{"compound": "MoSi2", "space_group": "I4/mmm", "system": "antisite disorder, long-range order parameter 0.50, where 1 is ordered and 0 random", "method": "r2SCAN on PBEsol geometries", "remark": "run without spin, though such a defect may be magnetic; the lattice partly rebuilt itself on relaxing; a cell changed shape, which a film might not allow", "approximate relative contribution of molybdenum to the PDOS at EF [%]": 82, "approximate relative contribution of silicon to the PDOS at EF [%]": 18}